Computed values

compound & symmetry & case & method & remark & result \\
\hline
a-InGaO (In:Ga = 1:2) & - & O atom (bonded to 1 In and 3 Ga; to 1 In and 2 Ga without the defect; 3.28 Å from the defect) at an O vacancy holding two H (charge +2; as one H on metal and a hydroxyl; the missing O was bonded to 2 In and 1 Ga; nearest metals Ga at 1.9 Å, In at 2.3 Å, In at 2.4 Å, In at 3.4 Å and Ga at 3.5 Å) & HSE06 on r2SCAN geometries & such values missed their lab check; a learned potential made the glass; includes a lasting rearrangement of the glass & C_Q (e²qQ/h) of ¹⁷O 4.33 MHz \\
oxidative addition reaction RhCl(PF3) + H2S → RhH(SH)Cl(PF3) in the gas phase & - & - & ωB97M-V//ωB97X-D3(BJ) & this method missed its lab check on activation energies & enthalpic barrier at 298 K from infinitely separated reactants along the triplet reaction path 20.3 kJ/mol \\
arsenic on the gallium site near the Al2O3/arsenic-terminated In0.5Ga0.5As(001) interface & - & d = 2.3 Å into In0.5Ga0.5As, interface 1: upper As-term. In0.5Ga0.5As(001)/Al2O3 & HSE06 & one site in one model; one charge is only metastable; this method missed its lab check & (0/-1) charge transition level above the VBM of In0.5Ga0.5As 1.27 eV; (0/-2) charge transition level above the VBM of In0.5Ga0.5As 1.03 eV; (-1/-2) charge transition level above the VBM of In0.5Ga0.5As 0.79 eV \\
reaction Al(CH3CH(CH2)CH3)2(acac)* → Al(CH3CH(CH2)CH3)(acac)* + CH3CH(CH2)CH3* on Al/Cu-terminated θ-CuAl2(101) & - & acac: acetylacetonate & RPBE//rev-vdW-DF2 & - & transition-state level on the energy profile, with the gas-phase reactant as zero 1.51 eV \\
bare (110) surface of NiAl & - & ordered monolayer of the phosphonic acid C11H26NO3P (R-PO(OH)2 → RPO3H* + ½ H2, R = 11-aminoundecyl), grafting density 3.46 molecules/nm², 2 per simulation cell & r2SCAN+rVV10 on rev-vdW-DF2 geometries & this kind of calculation missed its lab check; such changes were mostly too negative & coating-induced work function change -1.97 eV \\
bond cleavage in CH3OH* yielding CH2OH* and H* on the (10-15) facet of Ru after preadsorption of 1.8 C5H4Et per nm² & - & supercell area of 1.69 nm² & RPBE//rev-vdW-DF2 & not checked against measurements & reaction energy relative to isolated adsorbed species, without coadsorbate interactions -0.29 eV \\
hydroxylated hexagonal La2O3(0001) surface at a coverage of 10.0 OH nm⁻² & - & Ta atom (in C8H20N2OTa; bonded to 2 N and O, and to 2 O of the surface) of the adsorbed product of the step O-Ta(NtBu)(NEt2)2* + H2O → O-Ta(NtBu)(NEt2)(OH)* + HNEt2 (earlier: Ta(NtBu)(NEt2)3 binds at O-H and loses NEt2 as HNEt2), coverage 0.83 × 10¹⁴ cm⁻² & r2SCAN on r2SCAN+rVV10 geometries & one of several forms of this termination; the surface is metastable, as it has a lower form; the product may have lower forms; a little less sure, as it converged slowly & final-state Bader charge of Ta, including the core-hole charge 2.42 e; ΔN_Bader of the adsorbate (core-hole state minus ground state, overestimates charge transfer) 0.37 \\
MoF6 on amorphous HfO2 (6.7 F per nm²) & - & molecular adsorption, coverage 0.84 nm⁻² & r2SCAN+rVV10 & not checked against measurements; one small patch, and a learned potential made the glass; the surface is metastable, as it has a lower form; a bond of the surface opens & adsorption energy, defined as E(adsorbate/surface) − E(surface) − E(free adsorbate) -1.72 eV \\
SiO2 glass with six Si atoms per OH group (represented by Si36O75H6) & - & reaction Si-O + H2S → Si-SH + H-O of one molecule with one Si-O bond, lowest value found among bonds of this type & PBE0-D3(BJ) on r2SCAN+rVV10 geometries & barely checked against measurements; the glass is a bond-switching model; probably about 0.2 eV too low, to judge by coupled cluster on molecules & transition-state energy relative to the gas-phase molecule and pristine glass 0.95 eV \\
wurtzite ZnO & P63mc & Li on Zn's site next to a vacancy of Zn, charge -1, spin 1, about C1 symmetry, nucleus: Zn with 4 O at 1.90 to 2.02 Å, 3.92 Å from the atom with the most spin & HSE06 & - & ⁶⁷Zn quadrupolar coupling constant C_Q 21.1 MHz; EFG asymmetry parameter η 0.85; net spin within the atom's Voronoi cell 0.005 electrons; s contribution to the site's PAW-sphere spin magnetisation -0.004 electrons; atomic p spin population ρ_p (PAW sphere) -0.006 electrons; N_d↑ − N_d↓ in the atom's PAW sphere 0.015 electrons \\
Ge(001)-(2×1) with all other surface sites capped by Cl & - & reaction SiHCl3(g) → SiCl3* + H* (dissociative adsorption) at the two atoms of one dimer (bare Ge and bare Ge), 2.56 nm² supercell & r2SCAN+rVV10 & - & Si–Ge distance for the bond formed in the reaction, in the product 2.38 angstrom; H–Ge distance for the bond formed in the reaction, in the product 1.53 angstrom \\
interfacial W in the Rh(111)/Si3N4(0001) coincidence interface (beta polymorph of Si3N4) & - & solute coverage 1 atom per 1.56 nm², 25:3 coincidence cell, 30° rotation, Si3N4 strained 2% and 2% & r2SCAN & not checked against measurements; an idealized interface, with no sites tried inside the Si3N4; the host has moments that may be an artifact; the fracture surfaces are metastable; includes a transfer of charge that parted faces wouldn't have & free-surface segregation energy of a solute from a substitutional site in bulk Rh to the Si3N4 fracture surface (negative if bound) 2.81 eV \\